- monoclinic gallium oxide, nearest-neighbor Al_Ga–Ti_Ga pair, charge 0, spin 1/2, on the Ga site with 6 O at a mean 2.00 Å and the Ga site with 6 O at a mean 2.00 Å, about C1 symmetry, nucleus: Ti with 6 O at 1.96 to 2.15 Å, part of the defect and with the most spin: DFT-HSE06 (remark: transition-metal guests' couplings missed their lab check; the orbital term is left out, and may be large) axial ⁴⁷Ti hyperfine coupling b (A∥ = a + 2b) 17.2 MHz
- monoclinic HfO2 (P21/c), Lu on Hf's site next to Ti on Hf's site, charge 0, spin 1/2, about C1 symmetry, nucleus: Ti with 7 O at 1.82 to 2.24 Å, part of the defect, 2.08 Å from the atom with the most spin: PBEsol on HSE06 geometries (remark: transition-metal guests' couplings missed their lab check; the orbital term is left out, and may be large) axial ⁴⁷Ti hyperfine coupling b (A∥ = a + 2b) -0.14 MHz